First-principles data

DFT (r2SCAN) gives Nb2W5 (space group R-3m) (+2% biaxial strain in the (11-20) plane) a unit cell dimension c of 19.86 Å, a density of 15.60 g/cm^3, an average nearest-neighbor distance of 2.744 Å, a minimum first-shell distance around Nb of 2.759 Å, a d_max from Nb to its first coordination shell of 2.889 Å and a relative change in the (112̄0) interplanar spacing of -1.807 %. rev-vdW-DF2 predicts that TaSn₂SSe₅ (space group P3m1) has a lattice parameter along the a axis of 3.706 Å, a unit cell dimension c of 18.33 Å, a density of 6.436 g/cm^3 and an average nearest-neighbor distance of 2.664 Å. PET-OMAD-S (machine-learned potential) predicts that Pb₄SSe₂Te (space group C2/m) ((001)-plane biaxial strain: +0.75%) has a strain energy per atom of 0.908 meV per atom and a mean in-plane stress σ∥ (positive = tensile) of 0.573 GPa. EAM (force field) predicts that CoCu₇ (space group Fm3̄m) (remark: not the ground state) has an isotropic shear modulus μ (Hill approximation) of 51.81 GPa, a VRH-averaged elastic modulus E of 137.8 GPa, an elastic stiffness constant C11 of 170.0 GPa, an elastic stiffness constant C12 of 117.3 GPa, an elastic stiffness constant C44 of 81.23 GPa and a ν_VRH of 0.330.